First-principles data

1. NaO [Cmce, no. 64], (110) facet, 4.3 Å thick film: hybrid DFT (HSE06) computed Eg (direct) 3.058 eV